First-principles data

* CaCuIn (P-62m): LDA (remark: doubtful: it includes the strain energy of another functional's geometry) E_f -0.34 eV atom⁻¹
* RuCo2Ni3Al6 (Pmm2), manganese atom occupying a nickel lattice site (next to 8 Al, 5 Ni and 1 Ru), on 1 of 6 sublattice sites: PET-OMat-S (machine-learned potential) substitutional energy 0.97 eV
* CrMn2Ni (P4/mmm): PBEsol (remark: doubtful) longitudinal sound velocity vl (polycrystalline) 5.909 km s⁻¹, transverse sound velocity vt of the polycrystalline aggregate 3.131 km s⁻¹, Debye temperature from elastic wave velocities 463.8 K
* Re2SSeTe2 (P-1), free-standing 2D crystal, number of layers: 1: rVV10 VBM depth below vacuum 5.07 eV